First-principles data

crystal & symmetry & system & method & remark & result & experiment \\
\hline
TiTaO4 & I41md & Mn substituting for Ti, 25% Mn & PBE & - & total magnetic moment per cell 6.918 μB; maximum local spin moment 3.903 μB & - \\
orthorhombic SrCaGe(001) surface & No. 62 & thickness t = 4.6 Å & PBEsol+D3(BJ) & - & ionization energy 1.08 eV & - \\
trigonal AlIn$_{2}$Ga$_{3}$Sb$_{6}$ & No. 157 & - & MACE-MPA-0 (machine-learned potential) & - & longitudinal sound velocity v$_{l}$ (polycrystalline) 3.855 km s⁻¹; transverse elastic wave velocity in the polycrystal 2.100 km s⁻¹; Debye temperature from elastic constants 220.2 K & - \\
cubic Na$_{2}$CdPb(110) surface & No. 216 & thickness t = 5.3 Å & PBE & - & surface energy per unit area 0.27 J/m^2 & - \\
tetragonal WAl$_{4}$ & No. 87 & - & PET-OMat-S (machine-learned potential) & - & enthalpy of formation -0.14 eV/atom & - \\
tetragonal TiSnO$_{4}$(100) surface & No. 119 & thickness t = 3.9 Å & PBE & - & ionization energy 7.70 eV & - \\
trigonal ordered Sn$_{0.25}$Si$_{0.75}$ & No. 156 & neutral missing Si atom (next to 1 Si and 3 Sn), 36-atom supercell, Si-rich conditions & MACE-MPA-0 (machine-learned potential) & - & E$_{form}$ 0.76 eV & - \\
InGaAl2Sb4 (010) surface & Cm & 4.4 Å thick & PBE+D3 & - & ionization energy 4.79 eV & - \\
trigonal FeMo$_{2}$(11$\bar{2}$0) surface & No. 164 & thickness t = 6.5 Å & PBEsol & - & surface energy per unit area 2.89 J/m^2 & - \\
Zn2SSe & P3m1 & neutral S vacancy (site 1 of 3), 48-atom cell, from the pure elements & LDA & doubtful: it includes the strain energy of another functional's geometry & E$_{form}$ 4.97 eV & - \\
4H-tin(IV) selenide & - & ultrathin sheet, 2-layer & r2SCAN+D3(BJ) & - & computed band gap 0.89 eV & bulk SnSe2 (P-3m1): band gap 1.03 eV \\
ScSbSeTe2 & R3m & - & r2SCAN+rVV10 & - & computed direct band gap 0.782 eV & - \\
rhombohedral ordered AlP$_{0.4}$As$_{0.6}$(11$\bar{2}$0) surface & No. 160 & thickness t = 6.0 Å & r2SCAN & - & ionization energy 5.64 eV & - \\
orthorhombic Al$_{2}$Cu(110) surface & No. 47 & thickness t = 8.7 Å & PBE+D3(BJ) & - & WF 4.25 eV & - \\
SiGe5N8 & Pm & neutral Ge vacancy (site 1 of 5), 28-atom cell & mBJ & - & computed electronic gap between occupied and empty levels 2.095 eV & - \\
LiNbO3-type magnesium metasilicate & - & - & SevenNet-l3i5+D3(BJ) (machine-learned potential) & - & bulk modulus K 224 GPa & MgSiO3 (perovskite, Pnma): bulk modulus 254 GPa (K' fixed at 4, high-pressure X-ray diffraction) \\
chi-WCo$_{3}$(0001) surface & - & thickness t = 6.1 Å & PBE & - & surface energy per unit area 2.73 J/m^2 & - \\
rhombohedral silver antimony ditelluride & No. 166 & neutral Ag self-interstitial, periodic cell with 28 atoms & PBEsol & - & maximum host-atom displacement 0.262 Å & - \\
cubic Ta$_{12}$Ga$_{3}$Ge & No. 202 & - & PBE & - & electronic density of states near the Fermi level (within about 0.4 eV) 1.136 states/eV per atom; E$_{mix}$ (ref. Ta$_{3}$Ge and Ta$_{3}$Ga, both Pm$\bar{3}$n) 2.044 meV atom⁻¹ & - \\
zinc-blende gallium(III) nitride(110) surface & - & thickness t = 8.0 Å & PBE & doubtful: it includes the strain energy of another functional's geometry & surface energy per unit area 1.90 J/m^2 & - \\
zinc(II) sulfide & - & (10$\bar{1}$0) slab, with a thickness of about 13 Å & r2SCAN & - & conduction band minimum below the vacuum level 3.59 eV & - \\
cubic cadmium(II) sulfide(110) surface & No. 216 & thickness t = 10.3 Å & LDA & - & conduction band minimum below the vacuum level 4.32 eV & CdS (P63mc): electron affinity 4.5 eV (approximate value) \\
cubic Si$_{7}$C & No. 215 & N dopant on a Si site (next to 1 C), 1-in-28 replacement & LDA & - & electronic density of states near the Fermi level (within about 0.4 eV) 0.132 states/eV per atom & - \\
HfTi3O8 & P2 & neutral Li interstitial, 24-atom cell & PBE & - & maximum host-atom displacement 0.160 Å & - \\
cubic Ta$_{2}$VOs & No. 225 & - & PW91 & - & electronic density of states near the Fermi level (within about 0.4 eV) 0.666 states/eV per atom & - \\
orthorhombic CoNiGe$_{2}$(010) surface & No. 31 & thickness t = 21.3 Å & LDA & - & electronic density of states near the Fermi level (within about 0.2 eV) 0.630 states/eV per atom & - \\
TaWO$_{4}$ & - & (100) slab, thickness ≈ 10 Å, indexed as {110} in the underlying tetragonal cell, Se substituted for the outermost O & PBEsol & - & electronic density of states near the Fermi level (within about 0.2 eV) 0.452 states/eV per atom & - \\
SnReS4 & P-6m2 & Se substituting for S (next to 3 Re), 1 in 16 & PBE+D3(BJ) & - & a-axis lattice constant 3.423 Å; c-axis lattice parameter 11.69 Å; ⟨d⟩ from the doped site to its 3 NNs 2.578 Å; change in average atomic volume 0.783 % & - \\
fcc elemental silver(001) surface & - & thickness t = 8.3 Å & PBE & - & electronic density of states near the Fermi level (within about 0.2 eV) 0.279 states/eV per atom & - \\
AlBN2 & P-4m2 & - & MACE-MPA-0 (machine-learned potential) & - & volume per atom 8.1 A^3/atom & - \\
rhombohedral InAlS$_{3}$ & No. 148 & - & PBE & - & a-axis lattice constant 6.342 Å; c-axis lattice parameter 17.29 Å & - \\
tetragonal TiRhCoAl(110) surface & No. 99 & thickness t = 6.4 Å & r2SCAN & doubtful: it includes the strain energy of another functional's geometry & surface energy per unit area 1.85 J/m^2 & - \\